Simulation summary

At the TPSS level, hexagonal ScNiAl (P63/mmc, #194) shows a density of states within about 0.2 eV of the Fermi level of 0.562 states/eV per atom.
At the DFT-HSE06 level, hexagonal TaNiSi (P-62m, #189) shows a density of states within about 0.2 eV of the Fermi level of 0.407 states/eV per atom.
At the DFT (LDA) level, orthorhombic Hf2NbCN2 (Imm2, #44) shows a density of states within about 0.2 eV of the Fermi level of 0.317 states/eV per atom.
At the DFT (LDA) level, trigonal CaLa2Te3 (P-3m1, #164) (+1.8% [0001]/[1-100] shear strain) shows a density of states within about 0.2 eV of the Fermi level of 0.485 states/eV per atom, an energy relative to the unstrained cell of 1.568 meV/atom and a shear stress of 0.890 GPa.
At the DFT (LDA) level, SrMgAgAl2 (Imm2) (on the lattice of SrMgInAl2) shows a density of states within about 0.2 eV of the Fermi level of 0.548 states/eV per atom.
According to WC, cubic VIr (Pm-3m, #221) has a density of states within about 0.2 eV of the Fermi level of 1.583 states/eV per atom, a mean Fermi velocity of 3.006 10⁵ m/s, a spin polarisation near the Fermi level of 34.57 % and a largest spin moment on one atom of 1.086 μB.
According to r2SCAN+rVV10, orthorhombic Nb5Cu (Cmmm, #65) has a density of states within about 0.2 eV of the Fermi level of 1.022 states/eV per atom.
According to optB88-vdW, orthorhombic Ca2NiPtIn4 (Amm2, #38) has a density of states within about 0.2 eV of the Fermi level of 0.428 states/eV per atom.